Computed values

formula; space group; case; method; result; experiment
rhombohedral neodymium oxide fluoride; -; -4.5% equibiaxial strain in (0001); PBEsol; "lattice parameter a 3.735 Å; c lattice constant 20.43 Å; volumetric mass density 7.236 g/cm³; mean nearest-neighbour distance 2.319 Å; minimum first-shell distance around O 2.262 Å; maximum first-shell bond length around oxygen 2.386 Å"; "unstrained NdOF (phase not stated): density 6.69 g/cm³; unstrained NdOF (rhombohedral, R-3m): a = 3.953, c = 19.7 Å (hexagonal axes)"
KNbO3; Pm-3m; -; PBEsol; "lattice parameter a 3.986 Å; volumetric mass density 4.719 g/cm³; mean nearest-neighbour distance 2.158 Å; minimum first-shell distance around Nb 1.993 Å; maximum first-shell bond length around niobium 1.993 Å"; a = 4.021 Å (cubic perovskite, cubic phase, above Curie temperature), density 4.634 g/cm³ (cubic perovskite, calculated from crystal structure)
tetragonal TiVO4; P-421m; uniaxial strain ε = -1% along [110]; PBEsol; "lattice parameter a 4.535 Å; c lattice constant 5.786 Å; volumetric mass density 4.544 g/cm³; mean nearest-neighbour distance 1.889 Å; minimum first-shell distance around Ti 1.908 Å; maximum first-shell bond length around titanium 2.010 Å"; -
ZrN; P63/mmc; -3% biaxial strain in the (0001) plane; PBEsol; "lattice parameter a 3.070 Å; c lattice constant 5.533 Å; volumetric mass density 7.737 g/cm³; mean nearest-neighbour distance 2.248 Å; minimum first-shell distance around N 2.248 Å; maximum first-shell bond length around nitrogen 2.248 Å"; unstrained ZrN (Fm-3m): density 7.35 g/cm³ (theoretical full density)